Computed values

Ti$_{4}$W in P2$_{1}$/m by optPBE-vdW -> density of states within about 0.2 eV of the Fermi level 1.419 states/eV per atom
Pd in Fm$\bar{3}$m, (311) facet, thickness t = 10.5 Å by DFT-PBEsol -> density of states within about 0.2 eV of the Fermi level 2.185 states/eV per atom
GdSn$_{2}$ in Cmcm, (010) facet, thickness t = 8.1 Å by WC -> density of states within about 0.2 eV of the Fermi level 0.800 states/eV per atom, spin polarisation near the Fermi level -34.19 %, largest spin moment on one atom 7.013 μB
Ni$_{2}$Se$_{3}$ in R$\bar{3}$c, (10$\bar{1}$1) facet, thickness t = 7.5 Å by DFT-r2SCAN -> density of states within about 0.2 eV of the Fermi level 0.672 states/eV per atom
V$_{2}$Al$_{3}$, (100)-oriented slab, approximately 9 Å thick, {310} in cubic notation, with indium replacing the outermost aluminum by DFT-PBEsol -> density of states within about 0.2 eV of the Fermi level 0.859 states/eV per atom
Ir$_{2}$In$_{3}$, (0001)-oriented slab, thickness ~11 Å, Ga replacing the outermost In atoms by v2-sregTM -> density of states within about 0.2 eV of the Fermi level 0.493 states/eV per atom
La$_{2}$Ni$_{2}$Ga in P4/mbm, (100) facet, thickness t = 10.8 Å by DFT (LDA) -> density of states within about 0.2 eV of the Fermi level 0.875 states/eV per atom
CaRhSiN in P4/nmm by DFT-r2SCAN -> density of states within about 0.2 eV of the Fermi level 0.161 states/eV per atom
BaCo$_{2}$Ga$_{5}$ in Immm, (100) facet, thickness t = 4.0 Å by DFT-r2SCAN -> density of states within about 0.2 eV of the Fermi level 0.603 states/eV per atom
Y3NbRu4 in P4/mmm by DFT-HSE06 -> density of states within about 0.2 eV of the Fermi level 0.316 states/eV per atom
Ti$_{2}$Rh in I4/mmm, (001) facet, thickness t = 19.4 Å by DFT-r2SCAN -> density of states within about 0.2 eV of the Fermi level 0.967 states/eV per atom
BaCuSn$_{2}$ in Cmcm, (001) facet, thickness t = 9.2 Å by DFT (LDA) -> density of states within about 0.2 eV of the Fermi level 0.587 states/eV per atom
Ti$_{6}$Ta$_{2}$Mo in P$\bar{3}$, (11$\bar{2}$0) facet, thickness t = 7.8 Å by r2SCAN+SOC -> density of states within about 0.2 eV of the Fermi level 1.250 states/eV per atom
La$_{2}$NiAu$_{2}$ in C2/m by TASK -> density of states within about 0.2 eV of the Fermi level 0.521 states/eV per atom
ZrTiS$_{2}$Se$_{2}$ in P2/m by LDA (VWN) -> density of states within about 0.2 eV of the Fermi level 0.147 states/eV per atom
V$_{3}$Mn$_{2}$Co in P4/mmm by DFT-PBEsol -> density of states within about 0.2 eV of the Fermi level 0.708 states/eV per atom, spin polarisation near the Fermi level 48.04 %, shear modulus (Hill average) 104.8 GPa, Young's modulus (Hill average) 275.9 GPa, elastic constant C11 437.3 GPa, elastic constant C12 154.3 GPa
TiCoGa$_{2}$ in Cmcm by DFT-r2SCAN -> density of states within about 0.2 eV of the Fermi level 0.512 states/eV per atom
Sc$_{6}$Rh$_{5}$Ge in Immm, (001) facet, thickness t = 20.5 Å by BEEF-vdW -> density of states within about 0.2 eV of the Fermi level 0.597 states/eV per atom
YRhPdIn in F-43m, (110) surface, 4.7 Å film by DFT-PBEsol -> density of states within about 0.2 eV of the Fermi level 0.497 states/eV per atom
Fe2CoNi in Pmmm, (110) surface, 8.1 Å film by DFT-r2SCAN -> density of states within about 0.2 eV of the Fermi level 0.951 states/eV per atom, spin polarisation near the Fermi level -71.50 %, largest spin moment on one atom 2.992 μB
ZnIr$_{2}$Sn$_{2}$ in P$\bar{3}$m1, (10$\bar{1}$1) facet, thickness t = 12.4 Å by SOGGA -> density of states within about 0.2 eV of the Fermi level 0.439 states/eV per atom
Au$_{8}$Sb in I4/mmm, (100) facet, thickness t = 8.9 Å by optB88-vdW (remark: doubtful) -> density of states within about 0.2 eV of the Fermi level 0.363 states/eV per atom
TaNb8, (100) film, about 10 Å thick, with V for the outermost Nb by DFT-r2SCAN -> density of states within about 0.2 eV of the Fermi level 1.037 states/eV per atom
YbAl$_{2}$Si$_{2}$ in P$\bar{3}$m1, (11$\bar{2}$0) facet, thickness t = 8.3 Å by DFT-r2SCAN (remark: doubtful) -> density of states within about 0.2 eV of the Fermi level 0.516 states/eV per atom